Calculated properties

Within r²SCAN+SOC, the (100) surface of CaMgIn in P4/nmm (4.4 Å film) is found to have a WF of 3.26 eV.

Within r²SCAN+D3(BJ), the tetragonal intermetallic Hf5Zn(110) surface in #123 (6.7 Å thick) is found to have a WF of 4.14 eV.

the tetragonal intermetallic Nb5Ir4Pd(101) surface in #123 (11.2 Å thick) was studied in PBEsol, where its WF equals 4.24 eV.

Within vdW-DF3-opt1, a (100) slab of tetragonal SrLa4Se5 (strontium lanthanum selenide) in #139 (8.5 Å thick) is found to have a WF of 2.71 eV.

the cubic intermetallic V3Ir(110) surface in #225 (8.4 Å thick) was studied in optB88-vdW, where its WF equals 4.45 eV.

the orthorhombic intermetallic Ru3CuAl8(010) surface in #71 (12.5 Å thick) was studied in HSE06 (remark: doubtful), where its WF equals 3.34 eV.

A (101) slab of tetragonal La3Ti2N6 (lanthanum titanium nitride) in #139 (3.9 Å thick) was studied in HSE06, where its WF equals 4.37 eV.

Within LDA, the trigonal intermetallic AuAg4In(11-20) surface in #156 (4.4 Å thick) is found to have a WF of 4.73 eV.

The (110) surface of V3Mo2Ru in P4/mmm (8.5 Å film) was studied in MS0, where its WF equals 4.63 eV.

The (010) surface of BaPd2SnSb in P21/m (9.3 Å film) was studied in r2SCAN, where its WF equals 3.83 eV.

Within PBEsol, the tetragonal intermetallic MnFe2Ni(110) surface in #99 (5.2 Å thick) is found to have a WF of 4.56 eV.

Within PBEsol, the hexagonal intermetallic La3NiSn(10-10) surface in #194 (6.4 Å thick) is found to have a WF of 3.14 eV.

Within HSE06, the tetragonal intermetallic Ba3LaAg4(110) surface in #123 (5.6 Å thick) is found to have a WF of 2.37 eV.

Within r2SCAN, the orthorhombic intermetallic WMo(010) surface in #67 (4.5 Å thick) is found to have a WF of 4.51 eV.

Within r²SCAN+D3(BJ), a sheet of VSiTe in P4/nmm (3 layers) is found to have a WF of 4.55 eV.

Within r2SCAN, the tetragonal intermetallic Co4PtAl5(110) surface in #123 (5.9 Å thick) (remark: doubtful) is found to have a WF of 4.95 eV.

Within r2SCAN, the trigonal intermetallic Ni3Au2CuSn6(10-10) surface in #162 (12.2 Å thick) is found to have a WF of 4.59 eV.

the monoclinic intermetallic Au3Ag4In2(100) surface in #12 (8.8 Å thick) was studied in PBEsol, where its WF equals 4.30 eV.

the rhombohedral intermetallic Sc4RhCu2Ga(10-10) surface in #166 (4.0 Å thick) was studied in HSE06, where its WF equals 3.20 eV.

A (110)-oriented film of intermetallic MnFeAl2 (approximately 8 Å thick) was studied in r2SCAN (remark: doubtful), where its WF equals 4.55 eV.

Within PBEsol, a (10-10) slab of trigonal Hf2VN3 (hafnium vanadium nitride) in #164 (10.8 Å thick) (remark: doubtful) is found to have a WF of 3.94 eV.

the orthorhombic Mg2Y3Au2AgIn(110) surface in #38 (3.8 Å thick) was studied in optPBE-vdW, where its WF equals 3.47 eV.

Within HSEsol, the tetragonal intermetallic Fe3Pd5(110) surface in #123 (5.7 Å thick) (remark: doubtful) is found to have a WF of 4.53 eV.

Within r²SCAN+rVV10, a two-dimensional structure of rhombohedral TaSSe in #160 (layer number N = 1) (remark: doubtful) is found to have a WF of 5.88 eV.

Within PBEsol, the (11-20) surface of HfAuIn in P-6m2 (7.0 Å film) is found to have a WF of 4.43 eV.

The neutral Sn vacancy in a sheet of MgSnAt4 (36-atom host supercell) was studied in rMS-RPBEl, where its WF equals 5.35 eV.

A (110) slab of orthorhombic Ca4AgCuN2 (calcium silver copper nitride) in #38 (4.3 Å thick) was studied in PBEsol, where its WF equals 3.41 eV.

A sheet of Ta2WS5Se in Cm (2 layers) was studied in r²SCAN-L (remark: doubtful), where its WF equals 5.76 eV.

A (10-10) slab of hexagonal MgRuAs (magnesium ruthenium arsenide) in #189 (11.6 Å thick) was studied in HSE12, where its WF equals 4.04 eV.

A two-dimensional structure of monoclinic NbMo4SSe9 in #8 (2L) was studied in mTASK (remark: doubtful), where its WF equals 5.42 eV.

A (100) slab of tetragonal CaRuCoSi2 (calcium ruthenium cobalt silicide) in #119 (12.0 Å thick) was studied in HSE06, where its WF equals 4.18 eV.

Within optPBE-vdW, the hexagonal intermetallic MgAg3Zn3(10-10) surface in #176 (13.0 Å thick) is found to have a WF of 4.61 eV.